First-principles data

| Formula | System | Theory | Remark | Result |
|---|---|---|---|---|
| the gas-phase dissociative ionization e⁻ + SnMe2(SiH3) → SnMe(SiH3) + CH3⁺ + 2 e⁻ | - | r2SCAN-D4//ωB97X-D3(BJ) | not checked against measurements | E$_{th}$ (thermochemical, 0 K) 11.91 eV |
| gas-phase dissociative electron attachment e⁻ + thd → (CH3)3CC(O)CHCO + tBu⁻ | parent molecule: the neutral radical of the 2,2,6,6-tetramethyl-3,5-heptanedionato ligand | PBE0-D3(BJ)//ωB97X-D3(BJ) | not checked against measurements | E$_{th}$ (thermochemical, 0 K) 1.07 eV |
| O$_2$ as a molecular interstitial in a low-density model of amorphous InGaZnO$_4$ at 5.53 g/cm³ | site-averaged next to voids, Fermi level at E$_c$, reference state: gaseous O$_2$ | HISS | a learned potential made the glass; not checked against measurements, and a related check on crystals missed; without dispersion | formation energy of the defect in the 0 charge state 0.44 eV; formation energy of the defect in the -1 charge state -0.44 eV; formation energy of the defect in the -2 charge state -1.00 eV |
| gas-phase reaction WHBr4 → WBr3 + HBr | - | transition-state theory on ωB97M(2)//PBE0-D3(BJ) | not checked against measurements; the products need a change of spin | log10 k∞ (s⁻¹) at 200 °C -7.1; log10 k∞ (s⁻¹) at 300 °C -3.4; log10 k∞ (s⁻¹) at 400 °C -0.8 |